Computed values

dried amorphous SiO2, with strained, exposed Si and 1.4 free OH per nm², bis(ethylcyclopentadienyl)ruthenium adsorbed on a full inhibitor layer of aniline (bound by aniline → C6H6N* + H*; 1.4 per nm²), less one molecule per cell,, 1.45 nm² cell; optB88-vdW//r²SCAN+rVV10 (remark: not checked against measurements; crowded by its periodic images; one patch of a glass that a learned potential made; the slab has a lower form); adsorption energy for molecular (undissociated) adsorption, negative if favourable -1.39 eV
amorphous HfO₂ with 6.7 OH/nm², ZrCl4 adsorbed on a full inhibitor layer of butanethiol (bound by BuSH + OH* → C4H9S* + H2O; 3.3 per nm²), less one molecule per cell,, supercell area of 1.19 nm²; rev-vdW-DF2//r²SCAN+rVV10 (remark: not checked against measurements; one patch of a glass that a learned potential made); adsorption energy for molecular (undissociated) adsorption, negative if favourable -1.50 eV